DFT results

r2SCAN+rVV10 run on a-Si–Al–Ca–O–N (27.4 at.% Si, 10.5 at.% Al, 2.4 at.% Ca, 32.8 at.% O and 26.8 at.% N) (remark: a learned potential made the glass) finished: constant-volume specific heat (harmonic approximation, 100 K) = 0.212 kJ/(kg K), constant-volume specific heat (harmonic approximation, 150 K) = 0.368 kJ/(kg K), constant-volume specific heat (harmonic approximation, 200 K) = 0.506 kJ/(kg K), constant-volume specific heat (harmonic approximation, 250 K) = 0.624 kJ/(kg K), constant-volume specific heat (harmonic approximation, 300 K) = 0.722 kJ/(kg K), constant-volume specific heat (harmonic approximation, 400 K) = 0.868 kJ/(kg K)
r2SCAN+rVV10 run on a-AsSeS (atomic ratio As:Se:S = 26:43:31) (remark: a learned potential made the glass) finished: constant-volume specific heat (harmonic approximation, 100 K) = 0.252 kJ/(kg K), constant-volume specific heat (harmonic approximation, 150 K) = 0.307 kJ/(kg K), constant-volume specific heat (harmonic approximation, 200 K) = 0.338 kJ/(kg K), constant-volume specific heat (harmonic approximation, 250 K) = 0.355 kJ/(kg K), constant-volume specific heat (harmonic approximation, 300 K) = 0.366 kJ/(kg K), constant-volume specific heat (harmonic approximation, 400 K) = 0.377 kJ/(kg K)
r2SCAN+rVV10 run on a-Si–Al–Zr–O–N (25.9 at.% Si, 8.4 at.% Al, 5.6 at.% Zr, 29.5 at.% O and 30.7 at.% N) (remark: a learned potential made the glass) finished: constant-volume specific heat (harmonic approximation, 100 K) = 0.188 kJ/(kg K), constant-volume specific heat (harmonic approximation, 150 K) = 0.326 kJ/(kg K), constant-volume specific heat (harmonic approximation, 200 K) = 0.447 kJ/(kg K), constant-volume specific heat (harmonic approximation, 250 K) = 0.551 kJ/(kg K), constant-volume specific heat (harmonic approximation, 300 K) = 0.636 kJ/(kg K), constant-volume specific heat (harmonic approximation, 400 K) = 0.762 kJ/(kg K)
r2SCAN+rVV10 run on a-Hf–Sc–Si–Al–O–N (21 at.% Hf, 9.7 at.% Sc, 6.9 at.% Si, 2.8 at.% Al, 29.8 at.% O and 29.8 at.% N) (remark: a learned potential made the glass) finished: constant-volume specific heat (harmonic approximation, 500 K) = 0.404 kJ/(kg K), constant-volume specific heat (harmonic approximation, 600 K) = 0.421 kJ/(kg K)
r2SCAN+rVV10 run on a-GeSe (atomic ratio Ge:Se = 15:85) (remark: a learned potential made the glass) finished: constant-volume specific heat (harmonic approximation, 100 K) = 0.223 kJ/(kg K), constant-volume specific heat (harmonic approximation, 150 K) = 0.264 kJ/(kg K), constant-volume specific heat (harmonic approximation, 200 K) = 0.285 kJ/(kg K), constant-volume specific heat (harmonic approximation, 250 K) = 0.296 kJ/(kg K), constant-volume specific heat (harmonic approximation, 300 K) = 0.303 kJ/(kg K), constant-volume specific heat (harmonic approximation, 400 K) = 0.310 kJ/(kg K)
r2SCAN+rVV10 run on a-AsSbTe (atomic ratio As:Sb:Te = 37:22:41) (remark: a learned potential made the glass) finished: constant-volume specific heat (harmonic approximation, 500 K) = 0.231 kJ/(kg K), constant-volume specific heat (harmonic approximation, 600 K) = 0.231 kJ/(kg K)
r2SCAN+rVV10 run on a-Zn34.2Al12.6O53.2 (remark: a learned potential made the glass) finished: constant-volume specific heat (harmonic approximation, 100 K) = 0.245 kJ/(kg K), constant-volume specific heat (harmonic approximation, 150 K) = 0.353 kJ/(kg K), constant-volume specific heat (harmonic approximation, 200 K) = 0.437 kJ/(kg K), constant-volume specific heat (harmonic approximation, 250 K) = 0.501 kJ/(kg K), constant-volume specific heat (harmonic approximation, 300 K) = 0.549 kJ/(kg K), constant-volume specific heat (harmonic approximation, 400 K) = 0.611 kJ/(kg K)
r2SCAN+rVV10 run on a-Hf28.8Al5.5O65.8 (remark: a learned potential made the glass) finished: constant-volume specific heat (harmonic approximation, 500 K) = 0.349 kJ/(kg K), constant-volume specific heat (harmonic approximation, 600 K) = 0.362 kJ/(kg K)